Simulation summary

Compound, Functional, Remark, Thermochemical threshold at 0 K [eV]
ion-pair process e⁻ + Pt(CO)2(OH2) → [Pt(CO)2]⁻ + [H2O]⁺ + e⁻ (gas phase), PBE0-D3(BJ)//ωB97X-D3(BJ), not checked against measurements, 11.48
dissociative ionization of gas-phase CHFBr2 by electron impact to give CHFBr⁺ + Br + 2e⁻, CCSD(T)//ωB97X-D3(BJ), -, 11.04